Formula	Symmetry	System	Method	Remark	Vacancy-induced change in total magnetic moment [μ_B]
Al2Co3Si	P-3m1	neutral Co vacancy (V_Co)	DFT (r2SCAN)	-	-2.14
Hf4NbN4	I4/m	neutral N vacancy	DFT (r2SCAN)	-	0.00
Zr3Ba2S8	C2/m	neutral S vacancy (V_S)	r2SCAN+rVV10	-	1.92
GaCd2CuTe4	I-4	neutral Cu vacancy (V_Cu)	r2SCAN+rVV10	-	0.00
AgAlSnSe4	I-4	neutral Se vacancy	DFT (r2SCAN)	-	0.00
CdAg2SiSe4	I-42m	neutral Se vacancy (V_Se)	r2SCAN+rVV10	-	0.00
1T-PtS2	-	neutral S vacancy (V_S)	r2SCAN+rVV10	-	0.00
Pt3Cs2Se4	Fmmm	neutral Se vacancy (V_Se)	DFT (r2SCAN)	-	0.00
C15 Laves phase Pd2Ba	Fd-3m	neutral Ba vacancy (V_Ba)	DFT (r2SCAN)	-	0.00
CdBiSb	P1	neutral Bi vacancy	r2SCAN+rVV10	-	0.00
L12 Pt3Mn	Pm-3m	neutral Pt vacancy (V_Pt)	DFT (r2SCAN)	-	-0.82
MgZr3N4	Pm-3m	neutral N vacancy	DFT (r2SCAN)	-	0.00
Co3Mn2Th	P6/mmm	neutral Co vacancy (V_Co)	DFT (r2SCAN)	-	-1.25
IrLa2O6	P212121	neutral O vacancy (V_O)	DFT (r2SCAN)	-	0.00
Ga2Zr5C3	R-3m	neutral Ga vacancy (V_Ga)	DFT (r2SCAN)	-	0.06
RuTeSe	P213	neutral Te vacancy (V_Te)	r2SCAN+rVV10	-	0.00
Ba2Ru3O8	C2/m	neutral O vacancy	DFT (r2SCAN)	-	0.00
K2Pb2O3	I213	neutral O vacancy	r2SCAN+rVV10	-	0.00
MoHf2C3	P-3m1	neutral C vacancy (V_C)	DFT (r2SCAN)	-	0.00
ZnPtTb2	Fm-3m	neutral Zn vacancy (V_Zn)	DFT (r2SCAN)	4f moments left out	0.00
Ag4Y3Ca	P4/mmm	neutral Ca vacancy (V_Ca)	DFT (r2SCAN)	-	0.00
Li9V21O40	I-4	neutral O vacancy	r2SCAN+U	-	2
AgScSeS	R3m	neutral Ag vacancy	r2SCAN+rVV10	-	0.00
Mg5Au2Cd4	Pbam	neutral Mg vacancy	DFT (r2SCAN)	-	0.00